PET-OMAD-S (machine-learned potential) run on CdP2 [Pna21], Au substituting for Cd, 1 in 8 finished: substitution energy = 0.2 eV
HISS+SOC run on cubic Nb₃Rh(110) surface [Fm3̄m], film thickness 6.8 Å finished: density of states N(E) averaged over approximately EF ± 0.2 eV = 0.796 states/eV per atom
HSE run on rhombohedral TlTaF₆ [R3̄m] finished: CBM effective mass = 1.98 m₀
r²SCAN run on TiPd [P21/m], (010) surface, 9.0 Å film finished: workfunction = 4.2 eV
HSE run on monoclinic Hg₄SeS₃ [Cm] (remark: doubtful: it includes the strain energy of another functional's geometry) finished: mixing energy relative to HgSe and HgS in the P63mc structure = 5.652 meV per atom
r²SCAN run on orthorhombic AgHgSCl [Pmma] finished: mean atomic volume = 26 Å³ per atom
r²SCAN run on monoclinic OsBiSe(001) surface [P2₁/c], film thickness 12.0 Å finished: mean nearest-neighbor separation = 2.506 Å, vertical distance between the film's topmost and bottommost nuclei = 10.41 Å, shortest interatomic distance d_min = 2.370 Å
r2SCAN+D3(BJ) run on V2S [P4/nmm], neutral S vacancy, 24-atom cell, V-rich finished: E_f = 0.8 eV
r²SCAN run on MnRu3Ga2 [P2/m] finished: mean atomic volume = 13 Å³ per atom
r²SCAN run on monoclinic AgZnInSe₃ [Cm] finished: formation energy from the elements = -0.6 eV/atom
r²SCAN run on monoclinic CdGa₄Bi₄S [Cm], neutral V_Bi center (site 3 of 4), pure-element reservoirs, 30-atom supercell (remark: doubtful: it includes the strain energy of another functional's geometry) finished: E_f = 1.9 eV
HSE run on tetragonal RhSn₄(100) surface [P4/nbm], film thickness 12.6 Å finished: computed Eg = 0.0 eV
GGA-PBEsol run on cubic K₂NaCoN₆O₁₂ [Fm3̄], neutral Hᵢ center, pure-element reservoirs, 44-atom supercell (remark: doubtful: the cell isn't fully relaxed) finished: E_f = 0.7 eV
HISS run on hexagonal InVSe₂(112̄0) surface [P6̄m2], film thickness 6.6 Å finished: workfunction = 5.0 eV
r²SCAN run on trigonal RuCu₃Al₆ [P3m1], neutral V_Cu center (site 3 of 3), periodic cell with 40 atoms finished: mean outward NN displacement Δr around the defect = -0.026 Å, maximum change in position of a host atom = 0.158 Å
r²SCAN run on tetragonal lithium nitridovanadate [P4₂/nmc], neutral v_V center, periodic cell with 48 atoms finished: total spin magnetic moment of the cell = 5 μ_B, largest on-site spin moment = 0.813 μ_B
r2SCAN+D3(BJ) run on Ba2Pt3 [Cmce], (110) surface, 7.3 Å film finished: computed Eg = 0.0 eV
HSEsol run on cubic TiV₂Mo(110) surface [Fm3̄m], film thickness 8.6 Å finished: workfunction = 4.7 eV
GGA-PBEsol run on Hf2Ti5N7 [R-3m], O substituting for N (site 1 of 4), 3.57% O finished: density of states N(E) averaged over approximately EF ± 0.4 eV = 0.376 states/eV per atom
r²SCAN run on monoclinic Bi₃TeSe₃(010) surface [P2₁/m], film thickness 8.1 Å finished: computed Eg = 0.7 eV
r2SCAN+SOC run on TaNb4Mo5 [P4/mmm], neutral Nb-on-Ta antisite, 40-atom cell finished: density of states N(E) averaged over approximately EF ± 0.4 eV = 0.701 states/eV per atom
r2SCAN+D3(BJ)-ATM+SOC run on tetragonal WPt₄(110) surface [I4/m], film thickness 4.4 Å (remark: doubtful: it includes the strain energy of another functional's geometry) finished: γ_surf = 2.6 J/m^2
vdW-DF2 run on monoclinic Si₃Ge₂Sn(010) surface [Cm], H-terminated 6.0 Å slab (remark: doubtful: it includes the strain energy of another functional's geometry) finished: γ (relative to bulk and molecular H₂) = 0.241 J/m^2
r²SCAN run on rhombohedral Sr₂Pt₃Sn [R3̄m], neutral V_Sr center, pure-element reservoirs, 24-atom supercell finished: E_f = 1.5 eV
AM05 run on rhombohedral CsRb₃Au₄ [R3̄m] finished: CBM effective mass = 0.25 m₀
r²SCAN run on trigonal La₃Sb₂S(101̄0) surface [P3̄m1], film thickness 3.8 Å finished: γ_surf = 1.2 J/m^2
HSE run on monoclinic GdBiO₄(001) surface [P2₁/c], film thickness 11.6 Å finished: electron affinity χ = 5.1 eV
PET-OMat-S+D3(BJ) (machine-learned potential) run on monoclinic Rb₂ThAg₂Se₄ [C2/m], neutral V_Ag center, pure-element reservoirs, 27-atom supercell finished: E_f = 0.8 eV
r²SCAN run on Cs3Li3As2 [R-3m], neutral Li vacancy, 32-atom cell finished: total spin magnetic moment of the cell = 1 μ_B, largest on-site spin moment = 0.191 μ_B
HSE run on rhombohedral OsTlO₃(112̄0) surface [R3̄], film thickness 10.9 Å finished: VBM depth below vacuum = 4.4 eV
r2SCAN+D3(BJ)-ATM run on rhombohedral Ba₂PtGa [R3m] finished: formation energy from the elements = -0.7 eV/atom
GFN1-xTB (tight binding) run on hexagonal Sn₂SiGe [P6₃mc] finished: K0 = 69 GPa